Computed values

We ran HSEsol on a (110) slab of Ca2Ni3O8 (C2/m) (15.0 Å thick layer) and found that its conduction band minimum below the vacuum level is 4.49 eV.
We ran HSE06 on an In atom occupying a Zn lattice site (InZn) (next to 4 Te) in Cd2Zn2STe3 (Pm) (1 of 8 replaced) and found that its calculated largest energy gap near the Fermi level is 1.439 eV and its calculated HOMO-LUMO energy gap ΔE_HL is 0.000 eV.
We ran r²SCAN on a (100) slab of Ti3In (I4/mmm) (8.0 Å thick layer) and found that its DOS within ~0.2 eV of E_F is 1.076 states/eV per atom.
When Sn substituting for As in In5N2PAs2 (Cm) (1 in 6) is calculated with PET-OMAD-S (machine-learned potential), the substitutional energy is 1.28 eV.
When a neutral missing Sn atom (VSn) (next to 3 Au and 1 Cu) in Au4CuInSn6 (P1) (pure-element reservoirs, 24-atom supercell) is calculated with r²SCAN (remark: doubtful), the defect formation energy is 0.25 eV.
We ran r²SCAN on Ca3MgGe8O20 (Pm) and found that its average distance from Ca to its 8 nearest neighbors is 2.426 Å and its average distance from Mg to its 8 nearest neighbors is 2.371 Å.
We ran HSEsol+SOC on a (100) slab of YTaGe (P4/nmm) (10.0 Å thick layer) (remark: doubtful: it includes the strain energy of another functional's geometry) and found that its E_surf is 2.04 J m⁻².
When a (110) slab of La5PtZn4 (P4/mmm) (7.8 Å thick layer) is calculated with HSE03, the DOS within ~0.2 eV of E_F is 0.743 states/eV per atom.
When a (100) slab of In3Ga2P5 (Imm2) (8.0 Å thick layer) is calculated with LDA (remark: doubtful: it includes the strain energy of another functional's geometry), the E_surf is 0.87 J m⁻².
When a (10-10) slab of Ag2CrO2 (P-3m1) (5.0 Å thick layer) is calculated with PBEsol+U (remark: doubtful: it includes the strain energy of another functional's geometry), the E_surf is 1.20 J m⁻².
When Ba2Y2Te3SeH2 (Fmmm) is calculated with PET-OMAD-S (machine-learned potential), the bulk elastic modulus is 43 GPa.
We ran PBEsol on a (100) slab of dipalladium silicide (Pd2Si) (P4/nmm) (5.6 Å thick layer) and found that its E_surf is 1.56 J m⁻².